First-principles data

According to rev-vdW-DF2, CH3OH adsorbed on Rh(111) precovered with 2.5 Me-amd per nm² (1.57 nm² cell, Me-amd: N,N'-dimethylacetamidinate) has a net Bader charge of the adsorbate of -0.09 e, a change in work function due to adsorption of 0.16 eV and a highest harmonic wavenumber of the adsorbate of 3316 1/cm.